Simulation summary

Crystal; System; Functional; Remark; Defect charge transition energy (+2/0) above the valence band edge of orthorhombic Hf0.5Zr0.5O2 [eV]; Defect charge transition energy (0/-2) above the valence band edge of orthorhombic Hf0.5Zr0.5O2 [eV]
O vacancy with 2 Al in place of Hf and Zr beside it near the interface of orthorhombic Hf0.5Zr0.5O2(100) on amorphous SiO2; depth into orthorhombic Hf0.5Zr0.5O2 from interface 1: 0.3 Å; r²SCAN; "one site in one model; the same calculation in HSE06 missed its lab check"; 0.72; 3.69